DFT results

Crystal & Symmetry & Case & Method & Strain energy (at 1% tensile strain) [meV/atom] & Strain energy (at 2.5% tensile strain) [meV/atom] & Strain energy (at 5% tensile strain) [meV/atom] & Strain energy (at 7.5% tensile strain) [meV/atom] & Strain energy (at 10% tensile strain) [meV/atom] & Strain energy (at 11.2% tensile strain) [meV/atom] \\
\hline
AlN (aluminum nitride) & P6₃mc & ordered substitutional alloy with P occupying 1/8 of the N sites, wurtzite, charge-neutral Al₈N₇P supercell, space group P3m1, uniaxial tension along [0001], other stress components relaxed & r²SCAN & 1.1 & 6.7 & 26.8 & 59.5 & 103.0 & 127.8 \\